transition-state theory on r²SCAN+rVV10 (no better than guessing on published processes) predicts that the initial uptake of tricarbonyl(2,3-dimethylbutadiene)ruthenium with no inhibitor on bare WC(0001), ending in W versus methylated amorphous SiO2 (a model of SiOCH), with 2.8 Si-CH3 and 1.4 OH per nm² (partial pressure of the precursor: 10 Pa) (remark: this method missed its lab check on sticking probabilities; first steps on ideal surfaces, not a film's selectivity; one patch of a glass that a learned potential made; the slab may have a lower form; this approach missed its lab check on selectivity; uptake on SiOCH may be too low; uptake on WC(0001) may be too high) has a log10 of the uptake rate on WC(0001) over that on SiOCH at 150 °C of 13.3.